At the a collision-limit estimate on ωB97M(2)//PBE0-D3(BJ) level, the gas-phase reaction SnCp2 → SnCp + Cp (remark: not checked against measurements) shows a maximum possible log10 k∞ at 200 °C, k∞ in s⁻¹ of -10.8, a maximum possible log10 k∞ at 300 °C, k∞ in s⁻¹ of -5.3 and a maximum possible log10 k∞ at 400 °C, k∞ in s⁻¹ of -1.5.
At the transition-state theory with Eckart tunneling on ωB97M-V//ωB97X-D3(BJ) level, the gas-phase silylation Rh(EtCp)(CO)2 + SiH4 → Rh(SiH3)(CO)2 + EtCpH (EtCpH: 1-ethylcyclopentadiene) (remark: not checked against measurements; part of the path wasn't followed, so the barrier may be higher) shows a log₁₀ of the second-order rate constant (cm³ molecule⁻¹ s⁻¹) in the infinite-pressure limit at 100 °C of -33.1, a log₁₀ of the second-order rate constant (cm³ molecule⁻¹ s⁻¹) in the infinite-pressure limit at 200 °C of -28.9, a log₁₀ of the second-order rate constant (cm³ molecule⁻¹ s⁻¹) in the infinite-pressure limit at 300 °C of -26.1 and a log₁₀ of the second-order rate constant (cm³ molecule⁻¹ s⁻¹) in the infinite-pressure limit at 400 °C of -24.1.
At the rev-vdW-DF2 level, the reaction Ru(PhEt)(chd)* → Ru(cyclo[C(CHCH3)CHCHCHCHCH])(chd)* + H* on Ru(0001) precovered with 0.6 PhEt per nm² (1.59 nm² cell, PhEt: ethylbenzene, chd: 1,3-cyclohexadiene) (remark: this method missed its lab check on clean surfaces' barriers; any barrier to entering the layer is left out) shows an E$_{TS}$ relative to the gas-phase reactant of -1.35 eV.
At the rev-vdW-DF2 level, SiFI adsorbed on Si-terminated C54-TiSi2(111) (remark: this method missed its lab check; some starts fell apart, so it may be short-lived) shows a formation energy relative to HF(g), SiH$_{4}$(g), HI(g) and H$_{2}$(g) of -2.48 eV.